First-principles data

Au2Ba (#191), after r2SCAN structural relaxation; r2SCAN + Boltzmann transport with a constant mean free path (remark: this method missed its lab check); apparent carrier concentration from the magnitude of the mean Hall coefficient at 295 K 0.836 ×10²² cm⁻³; Hall mobility per nanometre of carrier mean free path (T = 295 K) 3.06 cm²/(V s)
free-standing (100)-cut slab of Pbca TiO2 (brookite) containing 6 layers of metal atoms, orientation given for a 9.2 × 5.4 × 5.1 Å bulk cell, each surface carrying 1 adsorbed H2O per 28 Å²; r2SCAN on r2SCAN+rVV10 geometries (remark: not checked against measurements; these methods wrongly put other TiO2 phases below rutile); formation energy from bulk rutile (P42/mnm) and free H2O molecules at 0 K 84.6 meV per cation; E_bulk(parent crystal) − E_bulk(rutile, P42/mnm) -28.7 meV per cation